Calculated properties

With optB88-vdW on rev-vdW-DF2 geometries, we obtain for an ordered monolayer of the alcohol C10H5F17O (R-OH → RO* + ½ H2, R = 1H,1H,2H,2H-perfluorodecyl) on bare Rh(111) (remark: not checked against measurements; a small difference, which magnifies errors) a reaction energy per added molecule (on going from 2.30 to 2.68 per nm², negative if favourable) of -2.4 eV and a reaction energy per added molecule (on going from 2.68 to 3.22 per nm², negative if favourable) of -1.3 eV.
Calculations on an In atom (bonded to 5 O at 2.09 to 2.19 Å) in non-crystalline In-Ga oxide of metal composition In:Ga = 1:2 (quenched structure 8, no defects) with LAK on r2SCAN geometries (remark: such values missed their lab check, which had only other elements; a learned potential made the glass) yield a quadrupole coupling C_Q of ¹¹⁵In of 66 MHz.
Calculations on the complex formed by Mn incorporated on the Ga sublattice and a missing N atom (MnGa–VN) in α-GaN (total magnetic moment 5 μB for q = 0 and 4 μB for q = -1) with HISS (remark: such values missed their lab check) yield a vertical photoionization energy (electron release from charge -1) of 1.23 eV and a vertical emission energy if radiative (hole capture at charge -1) of 2.82 eV.
Calculations on a bilayer of WSiGeN4 (N-Ge-N-W-N-Si-N from the bottom) on WSiGeN4 (N-Si-N-W-N-Ge-N from the bottom) sliding from AbBcBbA BcCaCcB to AbBcBbA CaAbAaC stacking (stacking written from the bottom layer up, anion sites capitalized) with rev-vdW-DF2 (remark: not checked against measurements) yield an energy of a shear domain wall (Frenkel-Kontorova model) of 1.519 eV/nm, an energy of a tensile domain wall (Frenkel-Kontorova model) of 2.548 eV/nm and a width of a tensile domain wall (Frenkel-Kontorova model) of 11.96 nm.
Calculations on the complex formed by Si incorporated on the La sublattice and an interstitial H atom (Si_La–H_i) in hexagonal La2O3 [P-3m1] (charge +1, spin 1/2, about C1 symmetry, nucleus: La with 7 O at 2.34 to 2.75 Å, 6.74 Å from the atom with the most spin) with PBEsol on HSE06 geometries (remark: hardly checked against measurements for such a metal; this charge is never the stable one; probably depends on the cell's size; the orbital term is left out, and may be large; the isotropic part lacks core polarization) yield an isotropic ¹³⁹La hyperfine coupling a of 25.9 MHz and an axial ¹³⁹La hyperfine coupling b (A∥ = a + 2b) of -0.36 MHz.
With rev-vdW-DF2, we obtain for an ordered monolayer of the thiol C11H22S (R-SH → RS* + H*, R = undec-10-enyl, H* on a surface anion) on bare wurtzite ZnO(10-10) (3.98 molecules per nm², 2 per cell) (remark: this kind of calculation missed its lab check; such changes were mostly too negative) a change in work function on coating (the step in the vacuum level, with no band bending) of -0.56 eV.
Calculations on Al on Hf's site next to a vacancy of O in HfO2 [Pca21] (charge +2, spin 1/2, on the O site with 4 Hf at a mean 2.18 Å, about C1 symmetry, nucleus: O with 1 Al at 1.96 Å and 2 Hf at 2.05 to 2.17 Å, 2.38 Å from the atom with the most spin) with r2SCAN on HSE06 geometries (remark: the electron may be partly the host's own; in a test radical the isotropic part was over 25% off the all-electron value) yield an isotropic ¹⁷O hyperfine coupling a of -46.5 MHz and an axial ¹⁷O hyperfine coupling b (A∥ = a + 2b) of -35.2 MHz.
With DFT-r2SCAN, we obtain for the Ni-doped Σ13 (320)[001] symmetric tilt GB in fcc Cu (occupying Cu lattice sites, 1.45 solutes per nm²) (remark: the solute's site lies off the boundary plane) a shortest Ni-Cu distance of 2.35 Å, a Bader charge of the Ni solute of -0.09 e and an expansion normal to the boundary, relative to the clean one of -0.02 Å.
With DFT-HSE06, we obtain for As on Si's site near the interface of SiO2 on Si0.75Ge0.25(001) strained to Si (1.2 Å into the amorphous SiO2 from interface 1, at a site bonded to 4 O) (remark: one site in one model; shallow levels aren't counted; includes a wider rearrangement of the stack; the defect moves or rebonds away from this site) a stable charge with the Fermi level at the VBM of Si0.75Ge0.25 of 1 e and a stable charge with the Fermi level at the CBM of Si0.75Ge0.25 of -1 e.
With r2SCAN+rVV10//rev-vdW-DF2, we obtain for the reaction Ni(CH3NC(CH3)NCH2)(Me-amd)* → Ni(Me-amd)* + CH3NC(CH3)NCH2* on Al-terminated NiAl(100) (Me-amd: N,N'-dimethylacetamidinate) (remark: the same calculation in rev-vdW-DF2 missed its lab check; an earlier saddle may be higher) an activation barrier from the adsorbed reactant of 1.02 eV.
Calculations on Cd incorporated on the Hf sublattice (CdHf) in 1T-HfS2 (μi = μi(pure element) for every species) with DFT-HSE06 (remark: a hybrid suits this metal reservoir poorly; not checked against measurements) yield a formation energy with Fermi level in mid gap of 5.64 eV, a most stable charge with Fermi level in mid gap of -2 e, a formation energy with Fermi level at valence band top (charge 0) of 6.54 eV and a formation energy with Fermi level at valence band top (charge -2) of 7.51 eV.
Calculations on an O atom (bonded to 4 In; 3.96 Å from the defect) at interstitial H (charge -1; as a hydroxyl; nearest metals In at 2.5 Å, In at 2.5 Å, In at 2.6 Å, In at 2.8 Å and In at 3.2 Å) in non-crystalline In-Ga oxide of metal composition In:Ga = 3:1 with LAK on r2SCAN geometries (remark: such values missed their lab check; a learned potential made the glass; metals trap two of the electrons, and in HSE06 such forms are almost never as stable as charge +1; includes a lasting rearrangement of the glass) yield a quadrupole coupling C_Q of ¹⁷O of -2.00 MHz.
Calculations on gaseous Sn(hmds)2 (name: bis(bis(trimethylsilyl)amido)tin) with binary-encounter-Bethe (BEB) theory on G0W0 levels//ωB97X-D3(BJ) (remark: not checked against measurements) yield a total electron-impact ionization cross section at 10 eV of 0.748 Å², a total electron-impact ionization cross section at 12 eV of 3.11 Å², a total electron-impact ionization cross section at 15 eV of 10.0 Å², a total electron-impact ionization cross section at 20 eV of 25.2 Å², a total electron-impact ionization cross section at 30 eV of 45.4 Å² and a total electron-impact ionization cross section at 50 eV of 60.1 Å².
Calculations on the complex formed by B incorporated on the Si sublattice and Ga incorporated on the Si sublattice (BSi–GaSi) in 4H-SiC [P6_3mc] (4H polytype, charge 0, on the Si site with 4 C at 1.89 to 1.90 Å, atom: B with 4 C at 1.63 to 2.10 Å, part of the defect) with DFT-r2SCAN yield a Bader charge of B (ground state) of 1.71 e.
Calculations on Al diffusion in fcc Ir (bulk) with DFT-PBEsol (remark: the same calculation in r2SCAN missed its lab check) yield a migration barrier of the pair of substitutional Al and a vacancy on Ir sites of 2.60 eV.
Calculations on a Na substitutional (NaC) in cubic diamond (C) (total magnetic moment 2 μB for q = -1 and 1 μB for q = -2) with DD-r2SCAN (remark: the spin is unsure; such values missed their lab check) yield a vertical emission energy if radiative (electron capture at charge -1) of 1.20 eV, a vertical photoionization energy (electron release from charge -2) of 1.48 eV, a vertical emission energy if radiative (hole capture at charge -2) of 4.10 eV and a vertical photoionization energy (hole release from charge -1) of 4.38 eV.
With LAK on r2SCAN geometries, we obtain for a Zn atom (bonded to 4 O; 3.68 Å from the defect) (the lower in coupling of 2 such) at an O vacancy with one H 4.2 Å away (charge -1; as H on metal; the missing O was bonded to 1 Ga and 3 Zn; the metals nearest to the vacant site are Zn at 1.4 Å, Zn at 1.4 Å, Zn at 1.6 Å, Zn at 3.4 Å and Zn at 3.4 Å) in amorphous In-Ga-Zn oxide (In:Ga:Zn = 1:3:6) (remark: such values missed their lab check; a learned potential made the glass; metals trap two of the electrons, and in HSE06 such forms are almost never as stable as charge +1) a quadrupole coupling C_Q of ⁶⁷Zn of 19.9 MHz.
Calculations on the surface reaction Si3H8(ad) → SiH3SiH2(ad) + SiH3(ad) on Si-terminated NiSi2(111) after deposition of 15.6 Si atoms/nm² (cell cross-section 1.15 nm^2) with harmonic transition-state theory on r2SCAN+rVV10//rev-vdW-DF2 (remark: the same calculation in rev-vdW-DF2 missed its lab check on clean surfaces' barriers) yield a log10 of the forward rate constant in s⁻¹ (200 °C) of 0.8, a log10 of the forward rate constant in s⁻¹ (300 °C) of 2.7, a log10 of the forward rate constant in s⁻¹ (400 °C) of 4.1 and a log10 of the reaction probability per collision from the gas (300 °C) of -10.1.
Calculations on Nb incorporated on the Pb sublattice (NbPb) in tetragonal perovskite PbTiO3 with DD-RSH-CAM (remark: less sure for a partly filled d or f shell) yield a transition level above valence band (+3/+2) of 1.87 eV, a transition level below conduction band (+3/+2) of 1.99 eV, a transition level above valence band (+2/+1) of 2.62 eV and a transition level below conduction band (+2/+1) of 1.24 eV.
Calculations on a Ru atom (in O3Ru; bonded to 3 O, and to Ge of the surface) of reacted RuO4 (split into O2Ru (on Ge and Si), O (on Si) and O (on Ge and Si)) on Si0.5Ge0.5(100) slab with one Si-bound OH and one Ge-bound H per dimer, alternating between the two sides of the row (surface concentration Γ = 0.82 nm⁻²) with r2SCAN ΔSCF on r2SCAN+rVV10 geometries (remark: not checked against measurements; one random arrangement of the alloy; other products may be lower; less sure for a transition metal in a compound) yield an initial-state part of the Ru 3d5/2 shift (relative to Ru bonded to 4 O in gaseous RuO4) of -6.48 eV.
With transition-state theory on PBEsol, we obtain for an isolated H adatom on Hf(0001) (remark: the same calculation in r2SCAN+rVV10 missed its lab check on barriers) a rate per path of hopping in the easiest direction (25 °C) of 3.8e+08 s⁻¹, a rate per path of hopping in the easiest direction (100 °C) of 3.2e+09 s⁻¹, a rate per path of hopping in the easiest direction (250 °C) of 3.8e+10 s⁻¹ and a rate per path of hopping in the easiest direction (400 °C) of 1.5e+11 s⁻¹.
Calculations on the complex formed by Al incorporated on the Si sublattice and Y incorporated on the Hf sublattice (AlSi–YHf) in zircon-type HfSiO4 (charge -1, spin 1/2, about Cs symmetry, nucleus: O with 1 Si at 1.63 Å and 2 Hf at 2.11 to 2.29 Å, 2.73 Å from the atom with the most spin, mean of 2 alike) with DFT-HSE06 yield a principal ¹⁷O hyperfine value (smallest in size) of -0.36 MHz, a principal ¹⁷O hyperfine value (middle in size) of -0.50 MHz, a principal ¹⁷O hyperfine value (largest in size) of -19.0 MHz and a core-polarization part of the isotropic ¹⁷O hyperfine coupling of 4.89 MHz.
Calculations on Ag incorporated on the Ta sublattice (AgTa) in orthorhombic Ta3N5 (8f Wyckoff site, 6 N neighbours, mean distance 2.09 Å) with DFT-r2SCAN yield a distance from the Ag atom to its nearest neighbour, N (charge -4) of 2.02 Å and a displacement of the Ag atom from the lattice site (charge -4) of 0.82 Å.
With RPBE on r2SCAN geometries, we obtain for interstitial Sb (Sb_i) diffusion in ZrB2 [P6/mmm] (remark: not checked against measurements; may not be converged with the cell's size) a solution energy at the highest saddle (against bulk Sb) of 15.53 eV.